Within r2SCAN+D3(BJ)-ATM, Pd6Cu5Ge (010) (Cmmm) (18.9 Å thick film) (remark: doubtful) is found to have a N(E) within ~0.2 eV of EF of 0.319 states/eV per atom.

A film, in (110) orientation, of Sc3GaO (thickness ≈ 13 Å, indices referred to the ordered cell, Y substituted for the outermost Sc) was studied in DFT (PBEsol), where its N(E) within ~0.2 eV of EF equals 0.815 states/eV per atom.

Within HSE06 hybrid DFT, LaRhNiSnAs (P4/nmm) is found to have a N(E) within ~0.2 eV of EF of 0.412 states/eV per atom.

A film, in (100) orientation, of Fe3Ir (thickness ≈ 8 Å, indexed as {0001} in the underlying hexagonal cell, Co substituted for the outermost Fe) was studied in r2SCAN meta-GGA, where its N(E) within ~0.2 eV of EF equals 1.086 states/eV per atom, its spin polarization near EF equals -18.44 % and its maximum site-projected spin moment equals 2.691 μB.